Calculated properties

F4InSn (P-1, #2), 119Sn Mössbauer spectrum; r²SCAN; average Mössbauer isomer shift (IS) referenced to CaSnO3 or SnO2 2.17 mm/s
AuBa2Sn4Zn3 (P-4m2, #115), 119Sn Mössbauer spectrum; r²SCAN; average Mössbauer isomer shift (IS) referenced to CaSnO3 or SnO2 2.09 mm/s
BiSn3 (Immm, #71), 119Sn Mössbauer spectrum; r2SCAN+rVV10; average Mössbauer isomer shift (IS) referenced to CaSnO3 or SnO2 2.63 mm/s
BaMgSn3 (I4mm, #107), 119Sn Mössbauer spectrum; r²SCAN; average Mössbauer isomer shift (IS) referenced to CaSnO3 or SnO2 2.31 mm/s
La6Pt2Sn (Immm), 119Sn Mössbauer spectrum; r²SCAN; average Mössbauer isomer shift (IS) referenced to CaSnO3 or SnO2 1.93 mm/s
La2MgSn9 (P4/mmm, #123), 119Sn Mössbauer spectrum; r²SCAN; average Mössbauer isomer shift (IS) referenced to CaSnO3 or SnO2 2.57 mm/s
Cs2Sn3Se7 (C2/c), 119Sn Mössbauer spectrum; r2SCAN+rVV10; average Mössbauer isomer shift (IS) referenced to CaSnO3 or SnO2 1.44 mm/s
RhSn4 (P3_121, #152), 119Sn Mössbauer spectrum; r²SCAN; average Mössbauer isomer shift (IS) referenced to CaSnO3 or SnO2 2.30 mm/s
Ir2Sn3 (C2/c, #15), 119Sn Mössbauer spectrum; r²SCAN; average Mössbauer isomer shift (IS) referenced to CaSnO3 or SnO2 1.90 mm/s
LaIr4Sn6 (I-42m), 119Sn Mössbauer spectrum; r²SCAN; average Mössbauer isomer shift (IS) referenced to CaSnO3 or SnO2 1.73 mm/s
Au3Sn4 (C2/m, #12), 119Sn Mössbauer spectrum; r²SCAN; average Mössbauer isomer shift (IS) referenced to CaSnO3 or SnO2 2.52 mm/s
Ca2Pt3Sn5 (Pnma, #62), 119Sn Mössbauer spectrum; r²SCAN; average Mössbauer isomer shift (IS) referenced to CaSnO3 or SnO2 1.95 mm/s
In4Sn4Sr3 (Immm, #71), 119Sn Mössbauer spectrum; r²SCAN; average Mössbauer isomer shift (IS) referenced to CaSnO3 or SnO2 2.24 mm/s
Ca3RhSn3 (C2/m, #12), 119Sn Mössbauer spectrum; r²SCAN; average Mössbauer isomer shift (IS) referenced to CaSnO3 or SnO2 1.93 mm/s
In3SnO6 (R-3), 119Sn Mössbauer spectrum; r²SCAN; average Mössbauer isomer shift (IS) referenced to CaSnO3 or SnO2 0.56 mm/s
PtSn3Y (Cmmm, #65), 119Sn Mössbauer spectrum; r²SCAN; average Mössbauer isomer shift (IS) referenced to CaSnO3 or SnO2 1.83 mm/s
BaPtRhSn2 (P4/nmm, #129), 119Sn Mössbauer spectrum; r²SCAN; average Mössbauer isomer shift (IS) referenced to CaSnO3 or SnO2 1.81 mm/s
Cr2Li4O16Sn3V3 (P1, #1), 119Sn Mössbauer spectrum; r²SCAN; average Mössbauer isomer shift (IS) referenced to CaSnO3 or SnO2 0.31 mm/s
TlAgSn2Cl6 (P1), 119Sn Mössbauer spectrum; r2SCAN+rVV10; average Mössbauer isomer shift (IS) referenced to CaSnO3 or SnO2 3.68 mm/s
LaPdPt2Sn3Y2 (Amm2, #38), 119Sn Mössbauer spectrum; r²SCAN; average Mössbauer isomer shift (IS) referenced to CaSnO3 or SnO2 1.76 mm/s
La3InSn6 (Cmmm), 119Sn Mössbauer spectrum; r²SCAN; average Mössbauer isomer shift (IS) referenced to CaSnO3 or SnO2 2.31 mm/s
Sr2Au4Sn3Bi (P-4m2), 119Sn Mössbauer spectrum; r²SCAN; average Mössbauer isomer shift (IS) referenced to CaSnO3 or SnO2 2.02 mm/s
MgNi4Sn3Y2 (P-4m2, #115), 119Sn Mössbauer spectrum; r²SCAN; average Mössbauer isomer shift (IS) referenced to CaSnO3 or SnO2 1.60 mm/s
InLaSn6 (P4/mmm, #123), 119Sn Mössbauer spectrum; r²SCAN; average Mössbauer isomer shift (IS) referenced to CaSnO3 or SnO2 2.63 mm/s
Ni7Sn3 (C2/m, #12), 119Sn Mössbauer spectrum; r²SCAN; average Mössbauer isomer shift (IS) referenced to CaSnO3 or SnO2 1.41 mm/s
C3Sn3Ta2Y4 (C2/c, #15), 119Sn Mössbauer spectrum; r²SCAN; average Mössbauer isomer shift (IS) referenced to CaSnO3 or SnO2 2.08 mm/s
Sn3B4O9 (P21/c), 119Sn Mössbauer spectrum; r²SCAN; average Mössbauer isomer shift (IS) referenced to CaSnO3 or SnO2 3.19 mm/s
MgMn4Sn6 (I-42m, #121), 119Sn Mössbauer spectrum; r²SCAN; average Mössbauer isomer shift (IS) referenced to CaSnO3 or SnO2 2.23 mm/s
Ca3Sn13 (Amm2, #38), 119Sn Mössbauer spectrum; r²SCAN; average Mössbauer isomer shift (IS) referenced to CaSnO3 or SnO2 2.65 mm/s
Au2CaSn3 (C2/m, #12), 119Sn Mössbauer spectrum; r²SCAN; average Mössbauer isomer shift (IS) referenced to CaSnO3 or SnO2 2.35 mm/s
CaRhSn5 (P4/mmm, #123), 119Sn Mössbauer spectrum; r²SCAN; average Mössbauer isomer shift (IS) referenced to CaSnO3 or SnO2 2.37 mm/s
P4Sn3 (R-3m, #166), 119Sn Mössbauer spectrum; r2SCAN+rVV10; average Mössbauer isomer shift (IS) referenced to CaSnO3 or SnO2 2.28 mm/s